With r²SCAN, we obtain for IrLaGe3 in I4mm an electric field gradient Vzz at La of 1.02 ×10²¹ V/m², a La-site field-gradient asymmetry parameter of 0.00, an unsigned quadrupole coupling constant (QCC) of La of 5.10 MHz and a highest zero-field quadrupole resonance frequency of the La nuclei of 1.09 MHz.

Calculations on InAgSr2 in P2_1/m with r²SCAN yield an electric field gradient Vzz at Ag of -13.2 ×10²¹ V/m², an Ag-site field-gradient asymmetry parameter of 0.21, an electric field gradient Vzz at In of 5.29 ×10²¹ V/m², an In-site field-gradient asymmetry parameter of 0.58, an unsigned quadrupole coupling constant (QCC) of In of 98.7 MHz and a highest zero-field quadrupole resonance frequency of the In nuclei of 16.0 MHz.

Calculations on MnCu3LiS4 in P-43m with r²SCAN yield an electric field gradient Vzz at Li of 0.00 ×10²¹ V/m², an electric field gradient Vzz at Cu of -2.09 ×10²¹ V/m², a Cu-site field-gradient asymmetry parameter of 0.00, an unsigned quadrupole coupling constant (QCC) of Cu of 11.1 MHz, a highest zero-field quadrupole resonance frequency of the Cu nuclei of 5.56 MHz and an electric field gradient Vzz at Mn of 0.00 ×10²¹ V/m².

Calculations on orthorhombic BiF3 with r²SCAN yield an electric field gradient Vzz at Bi of 8.16 ×10²¹ V/m², a Bi-site field-gradient asymmetry parameter of 0.71, an unsigned quadrupole coupling constant (QCC) of Bi of 83.3 MHz and a highest zero-field quadrupole resonance frequency of the Bi nuclei of 13.3 MHz.